Calculated properties

Compound  Symmetry  System  Functional  Remark  Result
RhLa$_2$Si$_3$  P6/mmm  -  HSE06  -  density of states within about 0.4 eV of the Fermi level 0.351 states/eV per atom
Rh2AgZn3  Cmmm  -  WC  -  density of states within about 0.4 eV of the Fermi level 0.236 states/eV per atom
D019 WIr3  P63/mmc  Sn substituting for W, 1 in 6  r2SCAN  -  density of states within about 0.4 eV of the Fermi level 0.465 states/eV per atom
AgPd$_3$Ca$_2$  R$\bar{3}$m  substitutional yttrium impurity at the calcium site, 25% Y  PBEsol  -  density of states within about 0.4 eV of the Fermi level 0.427 states/eV per atom
Pt3Pd5  R-3m  -  HSE03  -  density of states within about 0.4 eV of the Fermi level 1.306 states/eV per atom
orthorhombic Al$_6$Mn  -  substitutional silver impurity at the manganese site, 1 in 6  rMS-RPBEl  -  density of states within about 0.4 eV of the Fermi level 0.318 states/eV per atom
A15 Nb3Si  Pm-3n  Hf substituting for Nb, 1 in 24  optB86b-vdW  -  density of states within about 0.4 eV of the Fermi level 1.089 states/eV per atom
Ta2TiC3  P-3m1  -  HSE12  -  density of states within about 0.4 eV of the Fermi level 0.239 states/eV per atom
Ni3Sb  Pm-3n  -  TM  doubtful: the average over energy may be far from the value at the Fermi level itself, and can even change the other way  density of states within about 0.4 eV of the Fermi level 1.163 states/eV per atom
HgZn$_2$SnS$_4$  P$\bar{4}$2m  -  rev-vdW-DF2  -  density of states within about 0.4 eV of the Fermi level 0.110 states/eV per atom
GeSi$_6$C  Pmm2  substitutional tin impurity at the silicon site (site 1 of 6), 1 in 48  AM05  -  density of states within about 0.4 eV of the Fermi level 0.092 states/eV per atom
NbSe$_2$  P6$_3$/mmc  substitutional ruthenium impurity at the niobium site (site 2 of 2), 1 in 16  HISS  -  density of states within about 0.4 eV of the Fermi level 0.407 states/eV per atom
Pd$_4$MgBa$_2$Sb$_3$  P$\bar{4}$m2  -  optB88-vdW  -  density of states within about 0.4 eV of the Fermi level 0.458 states/eV per atom
AlRuSr$_2$O$_6$  Fm$\bar{3}$m  neutral aluminum vacancy, 40-atom cell  PBEsol  not the ground state  density of states within about 0.4 eV of the Fermi level 0.452 states/eV per atom; spin polarisation near the Fermi level 18.33 %
NiRh$_4$  I4/mmm  neutral nickel vacancy, 25-atom cell  r2SCAN  -  density of states within about 0.4 eV of the Fermi level 1.431 states/eV per atom
AlB2-type TaB$_2$  P6/mmm  substitutional titanium impurity at the tantalum site, 1 in 8  WC  -  density of states within about 0.4 eV of the Fermi level 0.306 states/eV per atom
Ga$_{10}$AgLa$_2$  C2/m  -  HSE06  -  density of states within about 0.4 eV of the Fermi level 0.238 states/eV per atom
Au$_2$Sr$_2$Ge$_3$  P2$_1$/m  substitutional arsenic impurity at the germanium site (9-fold site), 1 in 12  r2SCAN  -  density of states within about 0.4 eV of the Fermi level 0.261 states/eV per atom
Pd$_2$Pt$_9$Ru  P4/mmm  substitutional aluminum impurity at the platinum site (site 1 of 4), 1 in 18  HSE06  -  density of states within about 0.4 eV of the Fermi level 0.888 states/eV per atom
ZnMg$_{11}$Ba  C2/m  -  MS-B86bl  -  density of states within about 0.4 eV of the Fermi level 0.446 states/eV per atom
Sc5Sb3S  P-31m  P substituting for S, 1 in 6  HSE06  -  density of states within about 0.4 eV of the Fermi level 0.537 states/eV per atom
Ti6Ni7Al16  Fm-3m  Cd substituting for Al (12-fold site), 1 in 16  HSE06  -  density of states within about 0.4 eV of the Fermi level 0.269 states/eV per atom
Sn$_6$Ge$_5$Si  P3m1  -  r2SCAN  -  density of states within about 0.4 eV of the Fermi level 0.139 states/eV per atom
RhIr$_2$Nb  P4/mmm  -  OFR2  -  density of states within about 0.4 eV of the Fermi level 0.470 states/eV per atom
NiHf$_2$Si$_2$  P4/mbm  neutral nickel vacancy, 30-atom cell  r2SCAN+rVV10  -  density of states within about 0.4 eV of the Fermi level 0.367 states/eV per atom
Cu$_3$AgRh$_2$  P4/mmm  -  PBEsol  -  density of states within about 0.4 eV of the Fermi level 1.059 states/eV per atom; spin polarisation near the Fermi level -8.20 %; largest spin moment on one atom 0.333 μB
WMoSi4C6  P3m1  neutral C vacancy (site 5 of 6), 48-atom cell  PBEsol  -  density of states within about 0.4 eV of the Fermi level 0.349 states/eV per atom
antiperovskite Sm3InN  -  Tl_In, 1 in every 8 substituted  PBEsol  -  density of states within about 0.4 eV of the Fermi level 4.140 states/eV per atom; spin polarisation near the Fermi level 83.55 %; net spin moment of the cell 137.2 μB; largest spin moment on one atom 5.357 μB
Ti7Al6  R-3m  neutral Ti vacancy (14-fold site), 52-atom cell  HSE06  -  density of states within about 0.4 eV of the Fermi level 0.515 states/eV per atom
Nb$_{10}$Si$_6$C  P$\bar{3}$1m  neutral niobium vacancy (site 3 of 3), 34-atom cell  LDA  -  density of states within about 0.4 eV of the Fermi level 0.484 states/eV per atom
In4SSe2Te3  Cm  Mg substituting for In (next to 5 Te), 1 in 12  HSE06+D3(BJ)  -  density of states within about 0.4 eV of the Fermi level 0.185 states/eV per atom
Ni$_4$PtFe$_3$  I4/mmm  -  r2SCAN+rVV10  -  density of states within about 0.4 eV of the Fermi level 0.586 states/eV per atom; spin polarisation near the Fermi level -54.30 %; largest spin moment on one atom 3.170 μB